Calculated properties

Within PBEsol, TiO₂ with a rutile-type crystal structure ((100) film strained 25% of the way to the lattice of WO2, space group C2, the ideal rutile cell's axes) (remark: the same calculation in PBEsol on the r2SCAN+rVV10 structure missed its lab check; its symmetry isn't settled) is found to have a high-frequency dielectric constant along a of 7.08, an optical dielectric constant along the b axis of 7.22 and an ε_∞ along c of 8.78.
interstitial-site C at the 22° asymmetric boundary joining (10 9̄ 1̄ 7) and (5 1̄1 6 7) grain surfaces in Ru (hcp) (site ranked 31 of 101 from the most stable by a learned potential, 0.84 solute atoms per nm²) was studied in r2SCAN (remark: the solute changed the boundary's structure), where its minimum C–Ru separation equals 1.89 Å, its Q_Bader of solute C equals -0.79 e and its Voronoi volume of the carbon solute atom equals 10.1 Å3.